Computed values

Ru2WTi (No. 123) was studied in DFT (PBEsol), where its volume equals 14 Å³/atom.